Calculated properties

| compound | space group | case | functional | remark | result |
|---|---|---|---|---|---|
| Ge4SeTe2S | Cm | - | PET-MAD-S 1.6 (machine-learned potential) | - | Hill-averaged shear modulus GH 17.77 GPa; VRH Young's modulus 42.41 GPa; maximum phonon frequency at Γ (simulation cell) 244.2 cm^-1; Poisson's ratio (Voigt–Reuss–Hill average) 0.193; isotropic aggregate VP 2.979 km/s; polycrystalline transverse sound velocity 1.838 km/s |
| Ru4Co | - | (0001) film, about 11 Å thick ({111} on the underlying cubic axes) | MS-B86bl | - | work function φ 4.7 eV |
| MgNi3(0001) surface | P63/mmc | 8.2 Å thick | PBEsol | - | work function φ 4.5 eV |
| Ag3Te2(001) surface | P-421m | 10.2 Å thick | MS-B86bl | doubtful: it includes the strain energy of another functional's geometry | surface formation energy 0.2 J m⁻² |